Simulation summary

Crystal	System	Functional	Remark	net Co growth per cycle at 300 °C [atoms/nm²]	net Si growth per cycle at 300 °C [atoms/nm²]	net Co growth per cycle at 400 °C [atoms/nm²]	net Si growth per cycle at 400 °C [atoms/nm²]
thermal ALD cycle CoCl2 → purge → Si3H8 → purge for CoSi2 on the Co/Si-terminated (110) surface of CoSi2	doses: 10 Pa for 2 s then 100 Pa for 10 s, with 5 s purges	a mean-field microkinetic model on optB88-vdW//rev-vdW-DF2 (worse than guessing on published processes)	this model missed its lab check; growth may be false or begin too cold, as the functionals may put it too far downhill; growth from the precursor alone may be false; some by-products' volatility is assumed; unlimited, CVD-like growth from an endless supply of gas; the amount may depend on the film's assumed reach	47	94	47	93